First-principles data

| compound | space group | system | theory | remark | E_surf [J m⁻²] |
|---|---|---|---|---|---|
| LiNbO3-type MgTiO3 | R3c | (11-20) surface, 7.6 Å film | rigid-ion Morse (force field) | - | 1.82 |
| InAl3Sb4 | R3m | (11-20) surface, 4.4 Å film | N12 | doubtful: it includes the strain energy of another functional's geometry | 0.40 |
| Y8C4Bi | C2/m | (110) surface, 6.9 Å film | optB88-vdW | doubtful: it includes the strain energy of another functional's geometry | 1.42 |
| MoSi2Ta3 | Fmm2 | (110) face, 8.7 Å slab | r2SCAN | - | 2.58 |
| Al3CuPt | P3m1 | (11-20) face, 4.2 Å slab | EAM (force field) | - | 1.14 |
| TiWNi2Si2 | P21/m | (100) surface, 12.1 Å film | PBEsol | - | 2.94 |
| Ag2Ba | P6/mmm | (11-20) face, 14.4 Å slab | LDA (VWN) | doubtful: it includes the strain energy of another functional's geometry | 0.76 |
| MoNiTi2 | P4/mmm | (110) face, 8.7 Å slab | HSE06 | doubtful: it includes the strain energy of another functional's geometry | 2.28 |
| AsBaSb | P2_1/m | (010) face, 6.4 Å slab | HSE06 | doubtful: it includes the strain energy of another functional's geometry | 0.59 |
| La2N4W | Fddd | (010) face, 13.3 Å slab | rev-vdW-DF2 | doubtful: it includes the strain energy of another functional's geometry | 1.55 |
| NbTi8 | I4/mmm | (001) face, 4.0 Å slab | r2SCAN | - | 1.62 |
| CoIr4 | I4/m | (110) face, 4.2 Å slab | r2SCAN | doubtful: it includes the strain energy of another functional's geometry | 3.23 |
| BiIrTe | P2_13 | (001) face, 6.5 Å slab | HSE12 | doubtful: it includes the strain energy of another functional's geometry | 0.89 |
| CN3Ta2V2 | P3m1 | (11-20) face, 7.8 Å slab | r2SCAN | - | 1.55 |
| CrMoW | P4/nmm | (100) face, 6.1 Å slab | MACE-MPA-0 (machine-learned potential) | - | 3.23 |
| FeNb5 | Cmmm | (100) face, 6.8 Å slab | MEAM (force field) | - | 2.31 |
| tantalum dioxide | P2_1/c | (001) face, 7.6 Å slab | SG4 | doubtful: it includes the strain energy of another functional's geometry | 1.20 |
| Ba2NiO4 | I4/mmm | (001) surface, 19.3 Å film | LDA | doubtful: it includes the strain energy of another functional's geometry | 0.39 |
| Hf5Ru6Sn | Immm | (001) surface, 20.4 Å film | PBEsol | - | 2.72 |
| BiK2Na | P6_3/mmc | (10-10) face, 9.8 Å slab | PBEsol | - | 0.44 |
| As4Ga2In3P | Cm | (010) face, 4.2 Å slab | r2SCAN+rVV10 | doubtful: it includes the strain energy of another functional's geometry | 0.62 |
| BaIn | Cmcm | (010) surface, 18.7 Å film | PET-OMat-S (machine-learned potential) | - | 0.22 |
| Bi2O6Se | Ccce | (110) face, 8.0 Å slab | SCAN+rVV10 | doubtful: it includes the strain energy of another functional's geometry | 0.49 |
| Mg3SnZn2 | P4/mmm | (110) face, 7.0 Å slab | r2SCAN+SOC | doubtful: it includes the strain energy of another functional's geometry | 0.66 |